Simulation summary

With DFT-HSE06, we obtain for the (O_C + N_C) complex in 4H-carborundum (P63mc) (one C(h) and one C(k) site, total magnetic moment 1 μB in charge state 0 and 0 μB in charge state -1, metastable configuration for charge -1) (remark: one charge is never the lowest (negative U); such values missed their lab check) an emission FWHM at 0 K for hole capture in charge state -1 of 0.46 eV.